Compound  Case  Method  Result
gaseous SiMe2Br2  name: dibromodimethylsilane  ωB97M-V//ωB97X-D3(BJ)  energy change of the cation on relaxation from the neutral geometry -0.69 eV
gaseous ReO2F  name: fluorodioxorhenium  ωB97M-V//ωB97X-D3(BJ)  energy change of the cation on relaxation from the neutral geometry -0.14 eV; anion relaxation energy (E<sub>relaxed</sub> − E<sub>neutral</sub> geometry) -0.32 eV
gaseous Mo(NCMe)  name: (acetonitrile)molybdenum  ωB97M-V//ωB97X-D3(BJ)  energy of the optimised, rearranged cation relative to the vertically ionised molecule -1.62 eV
gaseous GeMe3(OAc)  name: (acetato)trimethylgermane  ωB97M-V//ωB97X-D3(BJ)  energy change of the cation on relaxation from the neutral geometry -1.01 eV